Compound  Case  Method  Remark  Result
amorphous HfO2 film surface with an areal OH density of 6.7/nm²  reaction C4H9S* + H2O → BuSH + OH* at a full inhibitor layer of butanethiol (bound by BuSH + OH* → C4H9S* + H2O; 3.3 per nm²), 1.19 nm² cell  ωB97M-V//r2SCAN+rVV10  r2SCAN+rVV10 missed its lab check on layers' densities and losses; one patch of a glass that a learned potential made  reaction energy (from the separated reactants to the separated products) 0.26 eV
amorphous AlOF  ligand transfer F* + AlCl(CH3)2 → Cl* + AlF(CH3)2, which hands Cl to a top Al atom (originally bonded to 4 F and 2 O), 1.39 nm² cell  RPBE//r2SCAN+rVV10  not checked against measurements; one site of one small amorphous model; the starting site has a lower form  adsorption energy before reaction (negative if bound) -0.41 eV; reaction energy (from the separated reactants to the separated products) 0.50 eV; reaction energy (from the separated reactants to the adsorbed products, before desorption) -0.29 eV; desorption energy of the gaseous product 0.80 eV; reaction energy (from the separated reactants to the separated products, in the surface's lowest form found) 0.22 eV
α-cristobalite SiO2(101) at a hydroxyl coverage of 4.9 nm⁻² (one OH per silanol Si)  reaction O-InMe2* + H → O-InMe(CH2)* + H2 (hydrogen abstraction by a radical; following O-H* + InMe3 → O-InMe2* + CH4; the grafted In is bonded to one O and one OH of the surface), 1.63 nm² cell  r2SCAN+rVV10  no other adsorption site was searched  zero-point correction to the adsorption energy before reaction 0.00 eV
amorphous InGaZnO_x (In/Ga/Zn molar ratio 1/1/2)  O atom (of a hydroxyl; neighbours Zn at 1.94 Å (which has 4 O), Zn at 2.14 Å (5 O), Zn at 2.16 Å (4 O); H at 0.967 Å; 0.97 Å from the defect) at interstitial H (charge +1; as a hydroxyl; nearest metals Zn at 2.5 Å, Zn at 2.6 Å, Zn at 2.6 Å, Zn at 2.9 Å and Zn at 3.0 Å)  r2SCAN ΔSCF  a learned potential made the glass; includes a lasting rearrangement of the glass; without the cell's charged background, about 0.2 eV higher per unit of positive charge  core-level O 1s binding-energy shift (relative to its element's mean in the defect-free film) 2.03 eV